Simulation summary

freestanding HfO₂ membrane with (011) faces and 8 cation layers, derived from the centrosymmetric Pbcn polymorph, indices defined for lattice constants 4.9, 5.7, 5.2 Å, nothing adsorbed / r2SCAN+rVV10 (remark: not checked against measurements; the k-mesh can miss a band edge) / electron affinity (from the bulk band edge, mean of both faces): 2.64 eV
an O vacancy near the interface of amorphous SiO2 on amorphous InGaZnO4 (model 2), 5.5 Å into the amorphous InGaZnO4 from interface 2, at a site bonded to 3 Ga + 1 In / TASK (remark: one site in one model; one charge is only metastable; the glass itself may hold the carrier; not converged with the cell's size; a lower structure may be missing; the same calculation in HSE06 missed its lab check) / transition level above valence band of amorphous InGaZnO4 (+2/+1): 3.11 eV / transition level above valence band of amorphous InGaZnO4 (+2/0): 2.66 eV
CF2 adsorbed on bare Cu(111), coverage 1.14 per nm², intact / vdW-DF2 / shortest bond from adsorbate C to surface Cu: 2.06 Å
EtCp adsorbed on Si-terminated CoSi2(111) / rev-vdW-DF2 (remark: this method missed its lab check) / formation energy (against CH4(g) and H2(g)): 6.31 eV
amorphous In-Ga-Zn oxide (In:Ga:Zn = 1:1:2), Zn atom (bonded to 4 O at 1.93 to 2.04 Å) (the lower in coupling of 2 such), defect-free, quenched sample 4 / r²SCAN (remark: such values missed their lab check; a learned potential made the glass) / quadrupole coupling C_Q of ⁶⁷Zn: -14.9 MHz / field-gradient asymmetry η: 0.82
β-Si3N4(0001) with 6.0 NH2 and 6.0 NH per nm², band of the antisymmetric N-H stretch of hydrogen-bonded NH2 bonded to Si (the lower in wavenumber of 2 such; 3 modes per cell) at the reacting site after the step N-MoF5* + NH3 → N-MoF4(NH2)* + HF (earlier: MoF6 binds at N-H and loses F as HF; one surface proton had also moved), 1.5 nm² cell / r2SCAN+rVV10 (remark: such values missed their lab check in r2SCAN+rVV10; the product may have lower forms) / harmonic wavenumber of the band's lowest mode: 3563 cm-1 / harmonic wavenumber of the band's highest mode: 3579 cm-1
amorphous InGaZnO4, O atom (neighbours Ga at 1.97 Å (which has 4 O), Ga at 1.99 Å (4 O), Ga at 2.02 Å (4 O), Zn at 2.20 Å (5 O); 2.43 Å from the defect) at an O vacancy (charge +2; the missing O was bonded to 1 Ga and 2 Zn; nearest metals Zn at 1.9 Å, Ga at 2.1 Å, Zn at 2.6 Å, Zn at 2.8 Å and Zn at 3.3 Å) / LAK with a full core hole on r2SCAN geometries (remark: such values missed their lab check; a learned potential made the glass) / shift of the onset of the O K-edge absorption (relative to the same atom without the defect): 0.25 eV / shift of the centroid of the O K-edge absorption (relative to the same atom without the defect): -0.03 eV
vacuum-separated Hf₀.₅Zr₀.₅O₂ (100) slab containing 6 cation layers and constructed from the monoclinic structure (space group P21/c), 2 H₂O adsorbed on each side of the slab per 27 Å² cell, alternating Hf and Zr cation planes / r2SCAN on r2SCAN+rVV10 geometries (remark: the same calculation in r2SCAN+rVV10 missed its lab check) / surface energy (mean of both faces, relative to the crystal and free H2O at 0 K): -0.1 J/m2 / energy change from the bare film (per H2O taken up, negative if favorable): -1.685 eV
4H-silicon carbide in P6₃mc, Si-H pair (Si_C–Hᵢ), 4H polytype, charge +1, Cs symmetry, local vibrational mode: the 3rd highest of 3, mostly of atoms other than the defect's H, in a phonon gap / r²SCAN (remark: its lab check passed, but had no case like this) / harmonic wavenumber: 688 cm-1 / harmonic wavenumber (D in place of the defect's H): 683 cm-1 / harmonic wavenumber (³⁰Si in place of ²⁸Si at a Si 1.48 Å from the defect's H): 679 cm-1
surface decomposition of AlBrCl₃* to AlCl₃* + Br* on the Al termination of Al₃Ta(110) / harmonic transition-state theory on optB88-vdW//rev-vdW-DF2 (remark: the same calculation in rev-vdW-DF2 missed its lab check on barriers) / log10 of the forward rate constant in s⁻¹ (200 °C): 12.0 / log10 of the forward rate constant in s⁻¹ (300 °C): 12.1 / log10 of the forward rate constant in s⁻¹ (400 °C): 12.1 / log10 of the backward rate constant in s⁻¹ (300 °C, per site at unit coverages): 9.0
non-crystalline In-Zn oxide of metal composition In:Zn = 1:3, O atom (bonded to 2 In and 2 Zn; 3.25 Å from the defect) at an O vacancy (charge 0; the missing O was bonded to 2 In and 2 Zn; nearest metals Zn at 1.6 Å, In at 2.0 Å, Zn at 2.2 Å, In at 2.6 Å and Zn at 2.7 Å) / LAK on r2SCAN geometries (remark: such values missed their lab check; a learned potential made the glass; it may ionize in a larger cell) / quadrupole coupling C_Q of ¹⁷O: 2.98 MHz
gaseous AlMe2(OSiH3), name: dimethyl(siloxo)aluminium / ωB97M-V without VV10//ωB97X-D3(BJ) / dipole moment: 1.29 D